crystal  space group  case  functional  remark  result
the aqueous equilibrium [WO4]²⁻ + C3H4O4 ⇌ [WO2(C3H2O4)(OH)2]²⁻  -  ligand, in any protonation state: malonate  LC-ωPBE-D3(BJ)/SMD//B3LYP-D4 with no outer waters  not checked against measurements, and ωB97M-V/SMD's mean absolute error on binding constants is 8.1 log units  decimal logarithm of the equilibrium constant K at 25 °C 9.0
HfO2  P42/nmc  Nb on Hf's site  HSE06 hybrid DFT  -  distance between Nb and its nearest neighbor O in the +1 charge state 1.91 Å; Δr(Nb) from the lattice site, q = +1 0.00 Å; distance between Nb and its nearest neighbor O in the 0 charge state 2.00 Å; Δr(Nb) from the lattice site, q = 0 0.01 Å; distance between Nb and its nearest neighbor O in the -1 charge state 2.13 Å; Δr(Nb) from the lattice site, q = -1 0.01 Å
gas-phase ion-pair formation e⁻ + GeMe3(OtBu) → GeMe2(OtBu)⁺ + CH3⁻ + e⁻  -  -  PBE0-D3(BJ)//ωB97X-D3(BJ)  not checked against measurements  thermochemical threshold at 0 K 9.45 eV
the aqueous conversion of [Ce(HSO4)(H2O)7]²⁺ (square antiprismatic, doublet, ligand bound by 1 sulfuryl O, protonated at sulfuryl O) to [Ce(HSO4)(H2O)7]²⁺ (capped square antiprismatic, doublet, ligand bound by 2 sulfuryl O, protonated at sulfuryl O)  -  ligand, in any protonation state: sulfate  r2SCAN-D4/SMD//B3LYP-D4 with no outer waters  not checked against measurements; Ce's f orbital was held fixed, which can move it by several kJ/mol  standard Gibbs free energy change at 25 °C 3.6 kJ/mol
amorphous SiO2 with 4.1 OH per nm²  -  (1-ethyl-1,4-cyclohexadiene)(ethylbenzene)ruthenium adsorbed, 1.45 nm² cell, gas at 10 Pa  transition-state theory on HSE06-D3(BJ)//r2SCAN+rVV10  not checked against measurements; one patch of a glass that a learned potential made; the reference surface relaxed to a lower form; the slab has a lower form  base-10 logarithm of the equilibrium fractional coverage of the intact adsorbate at 250 °C, without reactions -3.0
hafnium metal  P6₃/mmc, hexagonal  interstitial oxygen atom, P_O₂ = 1 bar, solid solution only, compounds not considered  PBEsol on rescaled r2SCAN geometries  the same calculation in r2SCAN missed its lab check on heats of solution; beyond the dilute limit, so only a formal value  log10 of the oxygen solubility (atoms per host atom) at 100 °C 72.0; log10 of the oxygen solubility (atoms per host atom) at 400 °C 37.9; log10 of the oxygen solubility (atoms per host atom) at 800 °C 22.1
wurtzite Al0.75Sc0.25N with Si on 6.25% of the cation sites and compensating vacancies on 2.08% of the cation sites  -  stress-free, one quasi-random Al32Sc12Si3N48 cell  DFT-LDA  the same calculation in HSE06 missed its lab check  theoretical energy gap (counting any defect levels) 2.70 eV
two-atom system of uncharged S and Ti in free space  -  sulfur projectile, titanium target at rest, energies in the laboratory system, classical scattering by the repulsive branch of the lowest state identified  scalar-relativistic r2SCAN  not checked against measurements  Sn at 167 eV 256 eV Å²; Sn at 501 eV 459 eV Å²; Sn at 1670 eV 710 eV Å²; Sn at 5009 eV 941 eV Å²
melt-quenched amorphous InGaZnO₄ (quench rate 3 K/ps)  -  O atom (bonded to 2 In and 2 Zn; 3.86 Å from the defect) at interstitial H (charge +1; as a hydroxyl; nearest metals Zn at 2.3 Å, Ga at 2.4 Å, Zn at 2.4 Å, In at 2.6 Å and Zn at 2.7 Å)  r2SCAN meta-GGA  not checked against measurements; a learned potential made the glass; without the cell's charged background, about 0.2 eV higher per unit of positive charge; with the core hole its sign may differ  O 1s BE shift (initial state only) vs. mean O BE of the defect-free film -0.25 eV; O 1s binding energy shift without final-state effects, relative to the same atom in the absence of the defect 0.01 eV
β-Si₃N₄(0001) surface with 6.0 NH₂ and 6.0 NH groups per nm²  -  etch step ClF3(g) → ClF2 (near the surface, with no covalent bond to it) + F (held as an anion, near the surface but with no covalent bond to it), with none of the surface's bonds parted (the first reaction of ClF3 near the Si-N back bond (to *NH) of (*N)2(*NH)SiF), simulation cell with a 1.50 nm² cross-section parallel to the surface  RPBE//r2SCAN+rVV10  not checked against measurements  reactant adsorption energy before reaction (negative means binding) 0.03 eV; reaction energy with the separated reactants as the zero of energy -0.46 eV
two-atom system of uncharged Be and Bi in free space  -  lowest electronic state found, relative to the separated-atom limit  scalar-relativistic PBE0  not checked against measurements; lacks spin-orbit coupling, which matters here  interaction energy ΔE_int at 1.4 Å 11.37 eV; interaction energy ΔE_int at 1.5 Å 7.374 eV; interaction energy ΔE_int at 1.6 Å 4.523 eV; interaction energy ΔE_int at 1.8 Å 1.182 eV; interaction energy ΔE_int at 2 Å -0.247 eV; interaction energy ΔE_int at 2.2 Å -0.765 eV
MgF₂(110)  -  reaction Mg(PMe3)* + 2 F* → Mg vacancy + MgF2(PMe3)(g) at a top Mg atom (originally bonded to 5 F), simulation cell with a 1.58 nm² cross-section parallel to the surface  RPBE//r2SCAN+rVV10  not checked against measurements  E_des(etch product) 3.97 eV
amorphous In-Ga-Zn oxide (In:Ga:Zn = 1:2:1)  -  Ga atom (neighbours O at 1.82, 1.88 and 1.92 Å; nearest metal Zn at 3.17 Å; 1.9 Å from the defect) with the most spin in its sphere at an O vacancy (charge +1; the missing O was bonded to 1 In, 1 Ga and 1 Zn; nearest metals Ga at 1.9 Å, Zn at 2.3 Å, In at 2.5 Å, Ga at 3.2 Å and Zn at 3.2 Å)  r2SCAN meta-GGA  not checked against measurements; a learned potential made the glass; this method's Ga and In couplings were 30 to 70% too small in two measured radicals; the isotropic part lacks core polarization; this form is never the stable one in HSE06  isotropic hyperfine coupling a_iso of gallium-69 2064 MHz; principal hyperfine parameter Aii(⁶⁹Ga), smallest by absolute value 2007 MHz; principal value of A(⁶⁹Ga) with the second-largest magnitude 2008 MHz; ⁶⁹Ga hyperfine tensor eigenvalue of greatest magnitude 2176 MHz
gaseous SnCl3(OCH2CF3)⁺  -  doublet, cation of: trichloro(2,2,2-trifluoroethoxo)tin  ωB97X-D3(BJ)  -  Hirshfeld atomic charge of Sn 0.69 e; least positive chlorine partial atomic charge (Hirshfeld) -0.05 e; max. Hirshfeld charge on one Cl atom -0.04 e; Hirshfeld charge on the 2,2,2-trifluoroethoxo ligand 0.43 e; Hirshfeld ρs(Sn) 0.01; lowest Hirshfeld spin population on a single Cl atom 0.00
a free-standing (11-20) film of 5 cation layers cut from wurtzite (P63mc) GaN  -  bare  r2SCAN+rVV10  not checked against measurements  mid-film polar off-centering as a proportion of bulk, measured along the bulk off-centering direction 103 %; absolute in-plane polar displacement of the cations with respect to the anions at mid-film 0.661 Å; magnitude of the relative cation–anion displacement along the surface normal in the middle of the slab 0.000 Å
the gas-phase abstraction Ru(acac)2(CO)2 + H → Ru(CH3C(O)CHC(CH2)O)(acac)(CO)2 + H2  -  acac: acetylacetonate  transition-state theory with Eckart tunneling on PBE0-D3(BJ)//ωB97X-D3(BJ)  not checked against measurements  decadic logarithm of the reaction rate constant in cm³ per molecule per second at 100 °C in the high-pressure limit -12.9; decadic logarithm of the reaction rate constant in cm³ per molecule per second at 200 °C in the high-pressure limit -12.5; decadic logarithm of the reaction rate constant in cm³ per molecule per second at 300 °C in the high-pressure limit -12.2; decadic logarithm of the reaction rate constant in cm³ per molecule per second at 400 °C in the high-pressure limit -11.9
diamond cubic elemental silicon  Fd-3m, cubic  pair made of a sulfur substitutional and an interstitial fluorine atom, charge-state-specific ground-state geometry  r2SCAN meta-GGA  -  lowest principal elastic dipole moment at charge 0 (positive sign: defect expands the lattice) -0.7 eV; second-largest principal component of the elastic dipole tensor for charge state 0 (positive if the defect expands the lattice) 0.9 eV; largest principal value of the elastic dipole tensor in charge state 0 (positive for lattice expansion) 17.2 eV
the reaction IrO(EtCp)* → IrO* + (EtCp)* on Ir(211)  -  -  RPBE//rev-vdW-DF2  this method puts whole depositions too far uphill  energy change of the surface reaction, each species adsorbed on its own -1.23 eV
bare Mo(110)  -  Hf atom (in C6H18HfN3; bonded to 3 N, and to 2 Mo of the surface) of the adsorbed product of the step Hf(NMe2)4 → Hf(NMe2)3* + NMe2*, coverage 0.89 per nm²  r2SCAN ΔSCF on r2SCAN+rVV10 geometries  not checked against measurements; the product may have lower forms; less sure for a transition metal in a compound  core-level Hf 4f7/2 binding-energy shift (relative to Hf bonded to 4 N in gaseous Hf(NMe2)4, after adding the adsorbate-free surface's work function) -0.64 eV; initial-state part of the Hf 4f7/2 shift (relative to Hf bonded to 4 N in gaseous Hf(NMe2)4, after adding the adsorbate-free surface's work function) 1.98 eV; final-state (screening) part of the Hf 4f7/2 shift (relative to Hf bonded to 4 N in gaseous Hf(NMe2)4, after adding the adsorbate-free surface's work function) -2.62 eV
decomposition of adsorbed SiI₃N(C(CH₃)(NCH₃))(CH₃) to adsorbed SiI₂N(C(CH₃)(NCH₃))(CH₃) and adsorbed I over the Ru/Si-terminated (110) surface of RuSi in the CsCl structure  -  -  r2SCAN+rVV10//rev-vdW-DF2  the same calculation in rev-vdW-DF2 missed its lab check  energy of the activated complex relative to the reactant in the gas phase -1.08 eV
bare TiN(100)  -  bis(ethylcyclopentadienyl)ruthenium adsorbed on a full inhibitor layer of ethanol (bound by EtOH → C2H5O* + ½ H2; 6.7 per nm²), 1.78 nm² cell  transition-state theory on r2SCAN+rVV10  not checked against measurements; with estimated vibrations  log10 of the first-order rate constant for molecular desorption in s⁻¹ at 150 °C 12.1
gas-phase dissociation GeMe3(NHMe)⁺ → GeMe3 + NHMe⁺ (rearranged)  -  -  ωB97M-V//ωB97X-D3(BJ)  not checked against measurements  ΔE of dissociation at 0 K 1.74 eV
bare W(110)  -  reaction Hf(NMe2)4 → C8H23HfN4* + H* (by C-H scission; Hf(NMe2)4 = tetrakis(dimethylamido)hafnium) at a full inhibitor layer of butanethiol (bound by BuSH → C4H9* + S* + ½ H2; 2.7 per nm²), less one molecule per cell,, 1.48 nm² cell  optB88-vdW//r2SCAN+rVV10  not checked against measurements; an unconfirmed saddle  saddle-point energy relative to the isolated reactants -0.72 eV; ETS − EIS, with the adsorbed state as initial state (IS) 0.62 eV; ΔETS = ETS(with inhibitor) − ETS(without inhibitor), best site on each surface 2.21 eV
gaseous GaH2(NEtMe)  -  name: (ethylmethylamido)dihydridogallium  ωB97M-V//ωB97X-D3(BJ)  -  N 2p character of the vertically ionized orbital 69 %; H 1s character of the vertically ionized orbital 13 %; Ga 4p character of the vertically ionized orbital 8 %; C 2p character of the vertically ionized orbital 7 %; rms radius of the orbital vacated by ionization without geometry relaxation 1.5 Å
gas-phase dissociative electron attachment e⁻ + Zr(iPr)Cl3 → ZrCl3⁻ + iPr  -  -  ωB97M-V//ωB97X-D3(BJ)  not checked against measurements; a ground state's spin is unsure  thermochemical threshold at 0 K 1.23 eV
Si₀.₅Ge₀.₅(100)-2×1 capped with one Cl per dimer atom  -  etch step (*Si)SiCl3 + HCl(g) → *SiH + SiCl4(g) (HCl breaking the last Si-Si back bond; once the site has reacted with 2 HCl), simulation cell with a 1.22 nm² cross-section parallel to the surface  transition-state theory on rev-vdW-DF2//r2SCAN+rVV10  r2SCAN+rVV10 missed its lab check on barriers; a higher saddle may lie on the way; a lower path may exist; includes the strain of a crowded layer; one random arrangement of the alloy  common logarithm of the reaction frequency per free site in s⁻¹ at 25 °C, gas supplied at 1 Torr -23.8; common logarithm of the reaction frequency per free site in s⁻¹ at 250 °C, gas supplied at 1 Torr -12.4; common logarithm of the reaction frequency per free site in s⁻¹ at 600 °C, gas supplied at 1 Torr -6.1; lg(k/s⁻¹) at 25 °C, reactant already adsorbed -17.3
SiBrI₃(ads) on TiSi(210) (Si-term., b < c < a)  -  -  rev-vdW-DF2  this method missed its lab check; an adsorbate has partly split; some starts fell apart, so it may be short-lived  adsorption energy (negative values indicate binding) -2.39 eV; E_f (vs. HBr(g), SiH₄(g), HI(g), H₂(g)) -5.13 eV
bare W(110) versus amorphous Si₃N₄ with surface densities of 4.3 nm⁻² NH₂ and 4.3 nm⁻² NH  -  initial uptake of MoCl5 after the inhibitor (dimethylamino)dimethyl(octyl)silane (100 Pa; a layer with a one-molecule gap in each cell wherever it stays), at 10 Pa precursor  transition-state theory on r2SCAN+rVV10 (no better than guessing on published processes)  this method missed its lab check on sticking probabilities; first steps on ideal surfaces, not a film's selectivity; one patch of a glass that a learned potential made; the slab has a lower form; this approach missed its lab check on selectivity; uptake on Si3N4 may be too high; uptake on W(110) may be too high  log10 uptake rate on W(110) minus log10 uptake rate on Si₃N₄ at 250 °C 0.0; log10 uptake rate on W(110) minus log10 uptake rate on Si₃N₄ at 400 °C 0.1
MeOH adsorbed on 4H-SiC(0001), with one H on each top Si atom  -  associative (non-dissociative) adsorption at 1.02 nm⁻²  r2SCAN+rVV10  -  shortest adsorbate-surface H···H contact (non-bonded) 2.22 Å; maximum change in C–H bond length upon adsorption 0.002 Å; maximum change in O–H bond length upon adsorption 0.001 Å; maximum change in C–O bond length upon adsorption -0.001 Å
Σ59 (553)[1-10] symmetric tilt grain boundary in rock-salt HfN  -  -  PBEsol + Landauer transport  the same calculation in r2SCAN missed its lab check on pure metals' clean boundaries; a lower structure may exist; may depend on the cell's size  RA 3.12 fΩ m²; ⟨R⟩, average electron reflection probability 78.7 %; specific Landauer conductance (per unit area) 0.2520 ×10¹⁵ S/m²
the third transition state in the aqueous cleavage of the Al-N bond of Al(OH)2(H2O)-NHAl(OH)2(H2O) (a cluster model of AlN) by HF2⁻ with NH4⁺  -  3 further explicit waters, etchant at 1 mol/L, its parts already together, a path on which the metal first binds the new group; at this point: Al-N breaks  B3LYP-D4/C-PCM  -  interatomic distance r(Al-N) for the bond to the departing group 3.201 Å; magnitude of the imaginary vibrational frequency 140 cm-1
the aqueous equilibrium [ZrF(OH)3(H2O)2] ⇌ [ZrF(OH)4(H2O)]⁻ + H⁺  -  -  ωB97M-V/SMD//B3LYP-D4 with 12 explicit outer waters  this method missed its lab check; the method's mean absolute error on like measurements is 1.6 log units  −log Ka at 25 °C 4.5; standard reaction Gibbs energy at 25 °C 25.7 kJ/mol